Compound & Symmetry & System & Functional & Remark & Result \\
\hline
Y$_{2}$CrMnO$_{6}$ & P2$_{1}$/c, #14 & neutral manganese antisite on the yttrium site, 40-atom simulation cell & DFT-HSE06 & not the ground state & total spin magnetic moment of the cell 32 μ_B; largest on-site spin moment 4.376 μ_B \\
Mg2Cd2STe3 & C2 & Bi substituting for Te (site 2 of 2), 1 in 12 & DFT-PBEsol & - & total spin magnetic moment of the cell 1 μ_B; largest on-site spin moment 0.290 μ_B \\
HfInMn$_4$ & F$\bar{4}$3m & neutral In vacancy (VIn), 24-atom cell & DFT-PBEsol & doubtful & total spin magnetic moment of the cell 0.512 μ_B \\
o-hafnium oxide & Pca2$_1$ & O-site Br (BrO) (3-fold site), 1 in 16 & DFT-r2SCAN & - & total spin magnetic moment of the cell 1 μ_B; largest on-site spin moment 0.190 μ_B \\
Ge$_3$NiY$_2$ & P6/mmm & Ni-site Fe (FeNi), 1 in 4 & DFT (LDA) & doubtful & total spin magnetic moment of the cell 1.288 μ_B \\
ScAl4N5 & Cm & C substituting for N (site 4 of 5), 1 in 15 & DFT-r2SCAN & - & total spin magnetic moment of the cell 1 μ_B; largest on-site spin moment 0.505 μ_B \\
olivine cobalt(III) phosphate & - & Co-site Ni (NiCo), 12.5% Ni & DFT-HSE06 & not the ground state; doubtful: two programs disagree under PBEsol & total spin magnetic moment of the cell 29 μ_B \\
Heusler Co$_2$GaTa & - & Ta-site Nb (NbTa), 1 in 8 & DFT-PBEsol & doubtful: the smearing may have much effect on the result & total spin magnetic moment of the cell 15.6 μ_B; largest on-site spin moment 0.998 μ_B \\
ordered Mg$_{0.25}$Cd$_{0.5}$Hg$_{0.25}$Te & I$\bar{4}$ & Te-site As (AsTe), 1 in 16 & DFT-HSE06 & doubtful & total spin magnetic moment of the cell 0.494 μ_B; largest on-site spin moment 0.131 μ_B \\
beta-cristobalite silica & I$\bar{4}$2d & neutral Si vacancy (VSi), 24-atom cell & DFT-PBEsol & - & total spin magnetic moment of the cell 4 μ_B; largest on-site spin moment 0.528 μ_B \\
MgCdZnSe3 & P3m1 & neutral Mg vacancy, 54-atom cell & DFT-r2SCAN & doubtful: the moment doesn't fit the electron count, so bands are partly filled on this k-mesh & total spin magnetic moment of the cell 1.621 μ_B; largest on-site spin moment 0.335 μ_B \\
Ga$_4$W & Im$\bar{3}$m & neutral W-on-Ga antisite (WGa), 25-atom cell & DFT-r2SCAN & doubtful & total spin magnetic moment of the cell 2.97 μ_B; largest on-site spin moment 1.749 μ_B \\
CuKMgS$_2$ & P2/c & neutral Cu-on-Mg antisite (CuMg), 40-atom cell & DFT (LDA) & - & total spin magnetic moment of the cell 0.994 μ_B; largest on-site spin moment 0.253 μ_B \\
Ca$_2$LaN$_4$Ta & Pmn2$_1$ & neutral La vacancy (VLa), 32-atom cell & DFT-PBEsol & - & total spin magnetic moment of the cell 3 μ_B; largest on-site spin moment 0.306 μ_B \\
kyanite (Al$_2$O$_5$Si) & P$\bar{1}$ & Al-site Mg (MgAl) (site 2 of 4), 1 in 8 & SCAN & - & total spin magnetic moment of the cell 1 μ_B; largest on-site spin moment 0.120 μ_B \\
IrMoO$_6$Ru & P3m1 & neutral Ru vacancy (VRu), 36-atom cell & DFT-HSE06 & - & total spin magnetic moment of the cell 6.301 μ_B; largest on-site spin moment 1.736 μ_B \\